r2SCAN meta-GGA run on glassy InGaZnO4, Zn atom (bonded to 5 O; 3.81 Å from the defect) at interstitial H (charge +1; as a hydroxyl; nearest metals Zn at 2.3 Å, Zn at 2.5 Å, In at 2.5 Å, In at 2.6 Å and In at 2.8 Å) (remark: not checked against measurements; a learned potential made the glass; without the cell's charged background, about 0.2 eV higher per unit of positive charge; with the core hole its sign may differ) finished: initial-state Zn 1s core-level binding energy shift relative to the Zn average in the defect-free film = -0.06 eV, initial-state ΔBE(Zn 1s) vs. the same atom without the defect = 0.01 eV
PBE0-D3(BJ) run on gas-phase reaction LaBr3 → LaBr2 + Br (remark: not checked against measurements) finished: bond dissociation enthalpy (BDE) at 298 K = 449.8 kJ/mol, entropy of reaction, ΔS_rxn (T = 298 K, P = 1 bar) = 132 J/(mol K)